Simulation summary

With r2SCAN, we obtain for Ag2OF (Cmme) (remark: the magnetic order is undecided) a total magnetic moment per atom of 0.00 μB per atom.
Calculations on LaZrO2 (P-3m1) with r2SCAN yield a total magnetic moment per atom of 0.00 μB per atom.